Simulation summary

[revPBE] GaIn₂O₆Sc (space group R3, No. 146), substitutional Al impurity at the Ga site, 1 in 4 (remark: doubtful: it includes the strain energy of another functional's geometry): substitution energy = -2.73 eV